compound; symmetry; functional; remark; formation energy [eV per atom]
Au2ZnSnS4; I-42m, tetragonal; r2SCAN; -; -0.31
Mo3Ir; Pm-3n; SCAN+rVV10; doubtful: it includes the strain energy of another functional's geometry; -0.15
La2Pd4P3; I-4m2; r2SCAN; -; -1.19
Au5Ag; P-62m, hexagonal; LDA; -; -0.03
Zr3PtNiAgAl3; P-6, hexagonal; PBEsol; -; -0.68
Co3Au7; C2/m, monoclinic; r²SCAN-L; doubtful: it includes the strain energy of another functional's geometry; 0.24
Mg2TiGeO6; C2/m, monoclinic; RPA@r²SCAN; -; -2.68
Sr2HfIrO6; C2/m, monoclinic; PBEsol; -; -2.57
Na2HgBr4; Cmmm; BEEF-vdW; -; -1.24
Li3AgLu4Se8; P-3m1, trigonal; PET-OMAD-S (machine-learned potential); -; -1.42
Sn5SSe5Te4; P3m1; PET-MAD-S 1.6 (machine-learned potential); doubtful: it includes the strain energy of another functional's geometry; -0.27
LaAuSbBi; Pmm2, orthorhombic; PET-OMAD-S (machine-learned potential); -; -0.71
MnGaB; Cmmm, orthorhombic; MACE-MPA-0 (machine-learned potential); -; -0.34
Ti8AsP3Sb4; I4/mmm; HSE06; -; -0.62
CdZnO2; I41/amd, tetragonal; SevenNet-l3i5 (machine-learned potential); -; -1.12
Sc4NiAu2Ga; R-3m; MACE-MPA-0 (machine-learned potential); -; -0.66